- monoclinic HfO<sub>2</sub>(001) after fluorination, with 7.6 F atoms/nm² in bridge sites, surface Hf atom (bonded to 4 O and 2 F, and to N of the adsorbate; 1.0 Å below the adsorbate-free surface's top heavy atom) beside intact adsorbed N2H4, θ = 0.95 nm⁻²: HSE06 ΔSCF on r2SCAN+rVV10 geometries (remark: its lab check passed, but had no case like this; one of several forms of this termination; the surface is metastable, as it has a lower form; its calibration, in a metal, may not carry over; less sure for a transition metal in a compound) BE(Hf 4f7/2) relative to E<sub>vac</sub> of the surface prior to adsorption (single-line experimental calibration) 22.71 eV